DFT results

## Pr<sub>4</sub>Na<sub>5</sub>Ge<sub>4</sub>O<sub>16</sub>F in I-4
r2SCAN meta-GGA results
high-frequency dielectric constant: 3.19
lattice contribution to the permittivity ε<sub>latt</sub>: 9.70
refr. index: 1.79
birefringence: 0.026
sub-gap reflectivity R: 0.080
electronic polarizability α<sub>e</sub>: 42.3 Å³ per formula unit

## rubidium tellurite in C2/m
r2SCAN meta-GGA results
remark: has imaginary modes
high-frequency dielectric constant: 2.67
refr. index: 1.63
birefringence: 0.038
sub-gap reflectivity R: 0.058
electronic polarizability α<sub>e</sub>: 12.0 Å³ per formula unit
highest polar LO phonon frequency: 779 1/cm

## GaAgLa<sub>2</sub>S<sub>5</sub> in Cmc2<sub>1</sub>
r2SCAN meta-GGA results
high-frequency dielectric constant: 7.34
lattice contribution to the permittivity ε<sub>latt</sub>: 11.5
refr. index: 2.71
birefringence: 0.070
sub-gap reflectivity R: 0.212
electronic polarizability α<sub>e</sub>: 32.4 Å³ per formula unit

## HgSrGeSe<sub>4</sub> in Ama2
HSE06 hybrid DFT results
high-frequency dielectric constant: 6.43
refr. index: 2.54
birefringence: 0.426
sub-gap reflectivity R: 0.189
electronic polarizability α<sub>e</sub>: 29.9 Å³ per formula unit

## GeSi<sub>2</sub>S<sub>6</sub> in C2/c
HSE06 hybrid DFT results
high-frequency dielectric constant: 4.97
refr. index: 2.23
birefringence: 0.118
sub-gap reflectivity R: 0.145
electronic polarizability α<sub>e</sub>: 28.0 Å³ per formula unit

## Ru<sub>2</sub>CaBa<sub>3</sub>O<sub>9</sub> in P6<sub>3</sub>/mmc
r2SCAN and HSE06 results
remark: has imaginary modes
high-frequency dielectric constant: 4.62
lattice contribution to the permittivity ε<sub>latt</sub>: 19.4
refr. index: 2.15
birefringence: 0.140
sub-gap reflectivity R: 0.133
electronic polarizability α<sub>e</sub>: 28.8 Å³ per formula unit

## BaCr2S4 in Pmmn
r2SCAN and HSE06 results
high-frequency dielectric constant: 6.24
lattice contribution to the permittivity ε<sub>latt</sub>: 4.70
refr. index: 2.50
birefringence: 0.363
sub-gap reflectivity R: 0.184
electronic polarizability α<sub>e</sub>: 24.2 Å³ per formula unit

## tetragonal BaC2 in I4/mmm
r2SCAN meta-GGA results
high-frequency dielectric constant: 3.30
lattice contribution to the permittivity ε<sub>latt</sub>: 7.37
refr. index: 1.82
birefringence: 0.135
sub-gap reflectivity R: 0.084
electronic polarizability α<sub>e</sub>: 7.19 Å³ per formula unit

## V2(SO4)3 in C2/c
r2SCAN+U and HSE06 results
high-frequency dielectric constant: 3.13
lattice contribution to the permittivity ε<sub>latt</sub>: 5.73
refr. index: 1.77
birefringence: 0.061
sub-gap reflectivity R: 0.077
electronic polarizability α<sub>e</sub>: 19.8 Å³ per formula unit

## Na3Sc(BO3)2 in P21/c
HSE06 hybrid DFT results
high-frequency dielectric constant: 2.75
refr. index: 1.66
birefringence: 0.096
sub-gap reflectivity R: 0.061
electronic polarizability α<sub>e</sub>: 11.6 Å³ per formula unit

## BaSbAsO<sub>6</sub> in P312
r2SCAN meta-GGA results
high-frequency dielectric constant: 3.29
lattice contribution to the permittivity ε<sub>latt</sub>: 6.67
refr. index: 1.81
birefringence: 0.126
sub-gap reflectivity R: 0.083
electronic polarizability α<sub>e</sub>: 13.7 Å³ per formula unit

## Ag2Hf(PO4)2 in P-3
r2SCAN meta-GGA results
high-frequency dielectric constant: 3.12
lattice contribution to the permittivity ε<sub>latt</sub>: 9.01
refr. index: 1.77
birefringence: 0.007
sub-gap reflectivity R: 0.077
electronic polarizability α<sub>e</sub>: 18.2 Å³ per formula unit

## Sc<sub>2</sub>Gd<sub>2</sub>BaO<sub>7</sub> in P4<sub>2</sub>/mnm
r2SCAN and HSE06 results
high-frequency dielectric constant: 4.08
lattice contribution to the permittivity ε<sub>latt</sub>: 17.4
refr. index: 2.02
birefringence: 0.004
sub-gap reflectivity R: 0.114
electronic polarizability α<sub>e</sub>: 20.1 Å³ per formula unit

## barium metaniobate in P-31m
r2SCAN meta-GGA results
remark: has imaginary modes
high-frequency dielectric constant: 4.04
refr. index: 2.01
birefringence: 0.321
sub-gap reflectivity R: 0.113
electronic polarizability α<sub>e</sub>: 16.9 Å³ per formula unit
highest polar LO phonon frequency: 722 1/cm

## MnGe2Te2F2 in P-4m2
HSE06 hybrid DFT results
high-frequency dielectric constant: 10.1
refr. index: 3.18
birefringence: 0.634
sub-gap reflectivity R: 0.272
electronic polarizability α<sub>e</sub>: 26.2 Å³ per formula unit

## CsUF6 in R-3
r2SCAN+U and HSE06 results
high-frequency dielectric constant: 2.17
lattice contribution to the permittivity ε<sub>latt</sub>: 3.16
refr. index: 1.47
birefringence: 0.023
sub-gap reflectivity R: 0.037
electronic polarizability α<sub>e</sub>: 10.3 Å³ per formula unit

## Ba3SrMg2Si4O14 in Cm
HSE06 hybrid DFT results
high-frequency dielectric constant: 2.72
refr. index: 1.65
birefringence: 0.026
sub-gap reflectivity R: 0.060
electronic polarizability α<sub>e</sub>: 31.0 Å³ per formula unit

## Mg<sub>5</sub>SrP<sub>4</sub> in P-3m1
HSE06 hybrid DFT results
high-frequency dielectric constant: 7.34
refr. index: 2.71
birefringence: 0.068
sub-gap reflectivity R: 0.212
electronic polarizability α<sub>e</sub>: 34.5 Å³ per formula unit

## C<sub>2</sub>H<sub>6</sub>N<sub>4</sub>O<sub>4</sub>PRb in Fdd2
HSE06 hybrid DFT results
high-frequency dielectric constant: 2.49
refr. index: 1.58
birefringence: 0.114
sub-gap reflectivity R: 0.050
electronic polarizability α<sub>e</sub>: 14.6 Å³ per formula unit

## Mn<sub>2</sub>Ba<sub>2</sub>As<sub>2</sub>O in C2/m
HSE06 hybrid DFT results
high-frequency dielectric constant: 7.77
refr. index: 2.79
birefringence: 0.136
sub-gap reflectivity R: 0.223
electronic polarizability α<sub>e</sub>: 26.8 Å³ per formula unit

## Ca<sub>4</sub>GeS<sub>5</sub> in I4
r2SCAN meta-GGA results
high-frequency dielectric constant: 5.67
lattice contribution to the permittivity ε<sub>latt</sub>: 36.0
refr. index: 2.38
birefringence: 0.012
sub-gap reflectivity R: 0.167
electronic polarizability α<sub>e</sub>: 33.2 Å³ per formula unit

## AlYTeO<sub>6</sub> in P-31c
r2SCAN meta-GGA results
high-frequency dielectric constant: 3.48
lattice contribution to the permittivity ε<sub>latt</sub>: 8.17
refr. index: 1.87
birefringence: 0.053
sub-gap reflectivity R: 0.091
electronic polarizability α<sub>e</sub>: 11.5 Å³ per formula unit

## salesite copper(II) hydroxide iodate
r2SCAN+rVV10 and HSE06 results
high-frequency dielectric constant: 3.88
lattice contribution to the permittivity ε<sub>latt</sub>: 4.82
refr. index: 1.97
birefringence: 0.287
sub-gap reflectivity R: 0.107
electronic polarizability α<sub>e</sub>: 9.69 Å³ per formula unit
expt.: refractive index 2.07 (salesite, at 589 nm, single value)

## NbSr<sub>3</sub>NaO<sub>6</sub> in R-3c
r2SCAN meta-GGA results
high-frequency dielectric constant: 3.77
lattice contribution to the permittivity ε<sub>latt</sub>: 14.2
refr. index: 1.94
birefringence: 0.044
sub-gap reflectivity R: 0.103
electronic polarizability α<sub>e</sub>: 18.3 Å³ per formula unit